Formula & Symmetry & System & Method & Result \\
\hline
O$_{8}$TiV$_{3}$ & #21 & - & DFT-PBEsol & net magnetization 0.25 Bohr magnetons per atom \\
HoOH & F-43m & (110) surface, 3.7 Å film & HISS & VBM depth below vacuum 5.99 eV \\
Au$_{6}$GeSr(11$\bar{2}$0) surface & #166 & 10.3 Å thick film & MS1 & DOS near E$_{F}$ (about ±0.2 eV) 0.298 states/eV per atom \\
GeIn$_{4}$S$_{3}$(100) surface & #139 & 13.9 Å thick film & HISS & calculated band gap 0.00 eV \\